- TaNbMoMn in F-43m: WC N(E) within ~0.4 eV of E_F 0.692 states/eV per atom
- L10 CoPt in P4/mmm, Be substituting for Co, 1 in 16: HSE06 (remark: doubtful: the cells may be in different spin or electronic states, so their differences needn't come from the stated change) N(E) within ~0.4 eV of E_F 0.352 states/eV per atom, spin polarization near the Fermi level -39.80 %, net spin magnetisation per cell 37.61 Bohr magnetons
- Mo3Ir in Pm-3n, Hf_Mo center, Hf doping level: 16.7%: BLYP N(E) within ~0.4 eV of E_F 1.101 states/eV per atom
- Y6Ge2SbSe3 in P-1: rMS-RPBEl N(E) within ~0.4 eV of E_F 0.211 states/eV per atom
- TaCo2Al in Fm-3m, Cr substituting for Al, 1 in 8: BEEF-vdW N(E) within ~0.4 eV of E_F 0.443 states/eV per atom, spin polarization near the Fermi level 36.12 %, net spin magnetisation per cell 18.99 Bohr magnetons, largest atomic spin magnetic moment 2.644 Bohr magnetons
- SrPt3P in C2/m, Pd substituting for Pt (12-fold site), 1 in 18: r²SCAN+SOC N(E) within ~0.4 eV of E_F 0.376 states/eV per atom
- Ta6W6S12SbTe11 in P31m: rVV10 N(E) within ~0.4 eV of E_F 0.520 states/eV per atom
- Sc4Pt2PdCu in R-3m: r²SCAN+rVV10+SOC N(E) within ~0.4 eV of E_F 0.576 states/eV per atom
- W3Se2 in I4/mmm: OFR2 N(E) within ~0.4 eV of E_F 0.732 states/eV per atom
- Y2IrPd3Ga4 in P-4m2, Pt_Ir center, 1 out of 4: PBEsol N(E) within ~0.4 eV of E_F 0.538 states/eV per atom
- MgCo6GaC2 in Fm-3m, V_C^{0} center, 40-site supercell: r²SCAN+rVV10 N(E) within ~0.4 eV of E_F 0.607 states/eV per atom, spin polarization near the Fermi level -20.92 %, net spin magnetisation per cell 24.86 Bohr magnetons, largest atomic spin magnetic moment 1.601 Bohr magnetons
- La2AlSi in Pmc21, Al_La^{0} center (7-fold site), 32-site supercell: r2SCAN N(E) within ~0.4 eV of E_F 0.755 states/eV per atom